DFT results

[HSEsol] RbLiHgF6 (P312), on the lattice of KLiHgF6: lowest optical phonon at the zone centre (negative if imaginary) = -783.1 cm⁻¹
[PET-OMat-S (machine-learned potential)] NiPdSi₄ (#166) (remark: doubtful: it relaxed to a cell whose proportions differ from the given one's by over 8%): elastic constant C44 = 27.84 GPa, Poisson's ratio (Hill average) = 0.388, longitudinal speed of sound in a polycrystal = 5.815 km/s, transverse speed of sound in a polycrystal = 2.490 km/s, elastic Debye temperature = 340.9 K